| crystal | symmetry | functional | interband part of Im ε(ω) at a photon energy of 0.5 eV | interband part of Im ε(ω) at a photon energy of 0.75 eV | interband part of Im ε(ω) at a photon energy of 1 eV | interband part of Im ε(ω) at a photon energy of 1.25 eV | interband part of Im ε(ω) at a photon energy of 1.5 eV | interband part of Im ε(ω) at a photon energy of 2 eV |
|---|---|---|---|---|---|---|---|---|
| Pd2IrS2 | Ibam | r²SCAN | 23 | 22 | 26 | 27 | 22 | 19 |